* monoclinic CaGeCl4 in C2/m: vdW-DF-cx total magnetic moment per atom 0.00 μB/atom
* Lu2AcCu3Si3 in P-6m2, (0001) surface: DFT (r2SCAN) surface energy per unit area 1.43 J/m^2
* PaPtZn2 in Fm-3m: DFT (r2SCAN) formation energy -0.37 eV/atom
* tetragonal Hf2Pd3Au3 in P-4m2: DFT (r2SCAN) total magnetic moment per atom 0.00 μB/atom
* NbOCl3 in Cc: r²SCAN+rVV10 formation energy -1.85 eV/atom [measured: NbOCl3 (P42/mnm): formation enthalpy = -879.5 kJ/mol (298 K)]
* trigonal Ca2Ga2Se2S3 in P-3m1: optB86b-vdW formation energy -1.35 eV/atom
* monoclinic Li8HgCd3Cl16 in Pm: r²SCAN+rVV10 total magnetic moment per atom 0.00 μB/atom
* orthorhombic CuRhSnS4 in Imma: DFT (r2SCAN) modulus of rigidity 48 GPa, elastic modulus (E) 124 GPa